Calculated properties

With optB88-vdW//r2SCAN+rVV10, we obtain for bis(ethylcyclopentadienyl)ruthenium adsorbed on a full inhibitor layer of acetic acid (bound by AcOH + OH* → C2H3O2* + H2O; 3.4 per nm²) on a-SiO₂ (4.1 OH/nm²) (cell footprint 1.45 nm²) (remark: not checked against measurements; one patch of a glass that a learned potential made; the slab has a lower form) an energy change on adsorption of the intact molecule (negative if bound) of -1.14 eV.